Computed values

BaNbSbO6 [P312] by PET-OMAD-S (machine-learned potential) -> C44 34.29 GPa, ν_H 0.307, polycrystalline longitudinal elastic wave velocity v_l 5.144 km/s, isotropic aggregate V_S 2.715 km/s, Θ_D (elastic) 360.5 K
Ga4B2As5Sb [P3m1] by SevenNet-0 (machine-learned potential) -> C44 11.62 GPa, ν_H 0.364, H_V (empirical estimate) 3.001 GPa, polycrystalline longitudinal elastic wave velocity v_l 4.172 km/s, isotropic aggregate V_S 1.930 km/s, Θ_D (elastic) 235.9 K
potassium gold sulfide (KAu3S2) [R-3m] by MACE-MPA-0 (machine-learned potential) -> C44 8.68 GPa, ν_H 0.384, polycrystalline longitudinal elastic wave velocity v_l 2.722 km/s, isotropic aggregate V_S 1.180 km/s, Θ_D (elastic) 140.1 K
CuNi5Zn2 intermetallic [I4/mmm] by MACE-MPA-0 (machine-learned potential) -> C44 107.6 GPa, ν_H 0.317, polycrystalline longitudinal elastic wave velocity v_l 5.261 km/s, isotropic aggregate V_S 2.726 km/s, Θ_D (elastic) 401.3 K
magnesium cadmium mercury selenide (MgCd2Hg2Se5) [I-4m2] by PET-OMAD-S (machine-learned potential) -> C44 20.51 GPa, ν_H 0.374, polycrystalline longitudinal elastic wave velocity v_l 3.288 km/s, isotropic aggregate V_S 1.473 km/s, Θ_D (elastic) 162.9 K
CdAl2O4 [R3m] by DFT (PBEsol) (remark: doubtful: the cell is unstable against strain in DFT) -> C44 49.40 GPa, ν_H 0.348, polycrystalline longitudinal elastic wave velocity v_l 7.122 km/s, isotropic aggregate V_S 3.442 km/s, Θ_D (elastic) 525.1 K
manganese silicide (Mn23Si6) [Fm-3m], under an applied pressure of 1.5 GPa by r2SCAN meta-GGA (remark: doubtful) -> C44 62.51 GPa, highest spin magnetic moment among all atomic sites 4.124 μ_B, ν_H 0.274, polycrystalline longitudinal elastic wave velocity v_l 5.368 km/s, isotropic aggregate V_S 2.994 km/s, Θ_D (elastic) 410.3 K
tin silicide (SnSi3) [P-4m2] by DFT (PBEsol) -> C44 55.76 GPa, ν_H 0.247, H_V (empirical estimate) 6.941 GPa, polycrystalline longitudinal elastic wave velocity v_l 6.144 km/s, isotropic aggregate V_S 3.560 km/s, Θ_D (elastic) 412.2 K